Formula; Symmetry; Case; Functional; Remark; Result
orthorhombic MgIn2; Cmmm; -; r2SCAN; -; "density of electronic states g(E) within roughly 0.2 eV on either side of the Fermi level 0.380 states/eV per atom; direction-averaged Drude plasma frequency 8.185 eV; orientation-averaged ρλ product 9.960 10⁻¹⁶ Ω m²"
Nb5Cu; Cmmm; -; SG4; -; computed band-gap energy 0.00 eV
rhombohedral MgZnSe2; R3m; -; PBEsol+D3; doubtful: it includes the strain energy of another functional's geometry; formation energy -0.91 eV atom⁻¹
tetragonal Ca2AuPd; P4/mmm; -; PBEsol; -; "density of electronic states g(E) within roughly 0.2 eV on either side of the Fermi level 0.450 states/eV per atom; mean Fermi speed 6.688 10⁵ m/s; Voigt–Reuss–Hill shear modulus 26.59 GPa; polycrystalline Young's modulus (Hill) 69.53 GPa; elastic stiffness coefficient c11 97.13 GPa; elastic stiffness coefficient c12 36.05 GPa"
rhombohedral ScAl2CNO; R-3m; -; HSE06; -; "computed minimum vertical band gap 1.963 eV; directionally averaged hole effective mass (harmonic mean) 0.422 m_e"
orthorhombic Ca3Pd2; Immm; -; PET-OMAD-S (machine-learned potential); -; "Voigt–Reuss–Hill shear modulus 16.43 GPa; polycrystalline Young's modulus (Hill) 43.89 GPa; Hill-averaged Poisson ratio 0.336; longitudinal acoustic velocity (polycrystalline average) 3.844 km s⁻¹; v_t (polycrystal) 1.911 km s⁻¹; elastic Debye temperature θ_D 219.6 K"
orthorhombic BeSiP2; Pna21; -; r2SCAN; -; formation energy -0.44 eV atom⁻¹
orthorhombic Cd4STe3; Pmn21; -; HISS; -; cell volume per atom 32.1 Å3/atom
tetragonal In4Bi3Se; I-42m; -; PBEsol; -; cell volume per atom 36.8 Å3/atom
orthorhombic RuIr5; Cmmm; +1% (001) biaxial strain; MS1; -; density of electronic states g(E) within roughly 0.2 eV on either side of the Fermi level 0.848 states/eV per atom
rhombohedral Ti3Si4C7; R3m; -; HSE06; -; cell volume per atom 11.4 Å3/atom
orthorhombic LuAuOS; Cmme; -; HSE06; -; cell volume per atom 17.2 Å3/atom